First-principles data

Calculations on V_O at the c-type threading screw dislocation in ZnO [P6_3mc, no. 186] (Burgers vector [0001], line along [0001], lowest core structure found, one defect per 10.4 Å of line) with HSE06 on r2SCAN geometries (remark: the same calculation in r2SCAN missed its lab check in Si) yield a dislocation binding energy for a Fermi level 0.39 eV above the valence band maximum, positive if attractive of 2.64 eV and a dislocation binding energy for a Fermi level 2.42 eV above the valence band maximum, positive if attractive of 1.69 eV.
With r²SCAN, we obtain for Mg_Ga at the Ga core of the 30° Shockley partial dislocation in GaSb [F-43m, no. 216] (Burgers vector 1/6⟨112⟩, line along ⟨110⟩, glide plane (111), core structure: glide set, with its core atoms paired along the line, one defect per 17.3 Å of line) (remark: this method missed its lab check in Si; includes the potential of a charged line, which depends on the cell) a defect–dislocation interaction energy at defect charge q = -1, with attraction counted as positive of 0.22 eV.
With r²SCAN, we obtain for substitutional Se on the Si site at the Lomer dislocation core in Si [Fd-3m, no. 227] (Burgers vector 1/2⟨110⟩, line along ⟨110⟩, glide plane (001), core structure: 5/7 ring, one defect per 15.4 Å of line) (remark: this method missed its lab check; may be much too strong, as the cell's other dislocations add to the shear; the crystal between the cell's cores is strongly sheared) a dislocation binding energy for a Fermi level 0.21 eV above the valence band maximum, positive if attractive of 0.85 eV and a dislocation binding energy for a Fermi level 0.54 eV above the valence band maximum, positive if attractive of 1.07 eV.
With dielectric-dependent r2SCAN hybrid on r2SCAN geometries, we obtain for S dopant on the C lattice site at the Shockley partial with 30° between its line and Burgers vector in C [Fd-3m, no. 227] (Burgers vector 1/6⟨112⟩, line along ⟨110⟩, glide plane (111), core structure: glide set, with its core atoms paired along the line, one defect per 10.1 Å of line) (remark: the same calculation in r2SCAN missed its lab check in Si) a dislocation binding energy with the Fermi level at the middle of the band gap, positive if attractive, defect charge +1 in the bulk and 0 at the dislocation core of 3.82 eV.
With HSE06 on r2SCAN geometries, we obtain for substitutional C on the As site at the As-core vacancy-type Frank partial in GaAs [F-43m, no. 216] (Burgers vector 1/3⟨111⟩, line along ⟨110⟩, fault plane (111), lowest core structure found, one defect per 16.0 Å of line) (remark: the same calculation in r2SCAN missed its lab check in Si; includes the potential of a charged line, which depends on the cell) a dislocation binding energy for a Fermi level 0.26 eV above the valence band maximum, positive if attractive of 1.18 eV and a dislocation binding energy for a Fermi level 1.22 eV above the valence band maximum, positive if attractive of 0.55 eV.
With r²SCAN, we obtain for interstitial Ni at the P core of the 90° Shockley partial in GaP [F-43m] (Burgers vector 1/6⟨112⟩, line along ⟨110⟩, glide plane (111), core structure: glide set, with the double-period reconstruction, one defect per 15.4 Å of line) (remark: this method missed its lab check in Si) a defect–dislocation interaction energy at defect charge q = 0, with attraction counted as positive of 0.81 eV.
Calculations on N dopant on the Ge lattice site at the Shockley partial with 90° between its line and Burgers vector in Ge [Fd-3m, no. 227] (Burgers vector 1/6⟨112⟩, line along ⟨110⟩, glide plane (111), core structure: glide set, with the double-period reconstruction, one defect per 16.1 Å of line) with HSE06 on r2SCAN geometries (remark: the same calculation in r2SCAN missed its lab check in Si; an electronic state is unsure) yield a dislocation binding energy for a Fermi level 0.04 eV above the valence band maximum, positive if attractive of 1.08 eV and a dislocation binding energy for a Fermi level 0.61 eV above the valence band maximum, positive if attractive of 1.35 eV.
Calculations on Be_Al at the Al core of the 30° Shockley partial dislocation in AlAs [F-43m, no. 216] (Burgers vector 1/6⟨112⟩, line along ⟨110⟩, glide plane (111), core structure: glide set, with its core atoms paired along the line, one defect per 16.1 Å of line) with r²SCAN (remark: this method missed its lab check in Si; includes the potential of a charged line, which depends on the cell) yield a dislocation binding energy with the Fermi level at the middle of the band gap, positive if attractive, defect charge -1 in the bulk and +1 at the dislocation core of 0.68 eV and a defect–dislocation interaction energy at defect charge q = -1, with attraction counted as positive of -0.12 eV.
Calculations on substitutional P on the Si site at the Si-core vacancy-type Frank partial in SiC [P6_3mc, no. 186] (4H polytype, Burgers vector 1/4[0001], line along ⟨11-20⟩, fault plane (0001), lowest core structure found, one defect per 12.3 Å of line) with r²SCAN (remark: this method missed its lab check in Si) yield a dislocation binding energy for a Fermi level 0.57 eV above the valence band maximum, positive if attractive of 0.77 eV and a dislocation binding energy for a Fermi level 1.74 eV above the valence band maximum, positive if attractive of 1.39 eV.
Calculations on Nb_Al at the 1/2⟨110⟩ edge dislocation in Al [Fm-3m, no. 225] (Burgers vector 1/2⟨110⟩, line along ⟨112⟩, glide plane (111), one defect per 9.8 Å of line) with r2SCAN on PBEsol geometries (remark: this method missed its lab check; only the best place tried, as it's hardly bound or is repelled) yield a dislocation binding energy E_b (E_b > 0 means attraction) of -0.03 eV.
Calculations on Sc_Al at an (a+c)-type threading mixed dislocation in AlN [P6_3mc, no. 186] (Burgers vector 1/3⟨11-23⟩, line along [0001], glide plane (1-100), lowest core structure found, one defect per 10.0 Å of line) with HSE06 on r2SCAN geometries (remark: the same calculation in r2SCAN missed its lab check in Si; may not be converged with the cell's size) yield a defect–dislocation interaction energy at defect charge q = 0, with attraction counted as positive of 1.46 eV.
Calculations on Fe_Ta at the 1/2⟨111⟩ edge dislocation in Ta [Im-3m, no. 229] (Burgers vector 1/2⟨111⟩, line along ⟨112⟩, glide plane (110), one defect per 8.0 Å of line) with RPBE on PBEsol geometries (remark: the same calculation in r2SCAN missed its lab check) yield a dislocation binding energy E_b (E_b > 0 means attraction) of 0.76 eV.
With HSE06 on r2SCAN geometries, we obtain for Ga-site Co at an a-type TED in GaN [P6_3mc, no. 186] (Burgers vector 1/3⟨11-20⟩, line along [0001], glide plane (1-100), core structure: 5/7 ring, one defect per 10.4 Å of line) (remark: the same calculation in r2SCAN missed its lab check in Si) a dislocation binding energy (positive = attractive), E_F at 51% of the gap above the VBM, charge +1 at the core and -1 in the bulk of 1.72 eV, a defect–dislocation interaction energy at defect charge q = +1, with attraction counted as positive of 3.43 eV and a defect–dislocation interaction energy at defect charge q = 0, with attraction counted as positive of 1.72 eV.
Calculations on Si_B at the perfect screw dislocation in BN [F-43m, no. 216] (Burgers vector 1/2⟨110⟩, line along ⟨110⟩, lowest core structure found, one defect per 10.2 Å of line) with r²SCAN (remark: this method missed its lab check in Si) yield a defect–dislocation interaction energy at defect charge q = +1, with attraction counted as positive of 1.00 eV.
With HSE06 on r2SCAN geometries, we obtain for Se_P substitutional defect at a 90° Shockley partial with In core in InP [F-43m, no. 216] (Burgers vector 1/6⟨112⟩, line along ⟨110⟩, glide plane (111), core structure: glide set, with the double-period reconstruction, one defect per 16.7 Å of line) (remark: the same calculation in r2SCAN missed its lab check in Si; includes the potential of a charged line, which depends on the cell) a defect–dislocation interaction energy at defect charge q = +1, with attraction counted as positive of 0.53 eV.
With r2SCAN on PBEsol geometries, we obtain for Ir on Ag's site at the 1/2⟨110⟩ edge dislocation in Ag [Fm-3m] (Burgers vector 1/2⟨110⟩, line along ⟨112⟩, glide plane (111), one defect per 9.9 Å of line) (remark: this method missed its lab check) a dislocation binding energy E_b (E_b > 0 means attraction) of 0.03 eV.